formula; space group; functional; average volume per atom [Å³/atom]
Hf3KN2O2; R-3m; r2SCAN+rVV10; 13
Sc5Zr2B13; Pm; DFT (r2SCAN); 11
CsRbSiTe3; C2/m; r2SCAN+rVV10; 42
Al4C4Hf; P-3m1; DFT (r2SCAN); 12